Simulation summary

An O atom (neighbours Zn at 1.97 Å (which has 5 O), In at 2.06 Å (5 O), In at 2.06 Å (5 O)) in low-density a-InGaZnO4 (ρ = 5.24 g/cm³) (defect-free, quenched sample 2, 1 eV broadening, energy scale calibrated to ZnO's measured peak) was studied in LAK with a full core hole on r2SCAN geometries (remark: not checked against measurements; a learned potential made the glass), where its oxygen K-edge photoabsorption cross section at peak 1 of 3 equals 0.81 Mb, its O K-edge XAS intensity at the top of peak 2 of 3 (as a cross section) equals 0.59 Mb and its oxygen K-edge X-ray absorption cross section at peak 3 of 3 equals 0.37 Mb.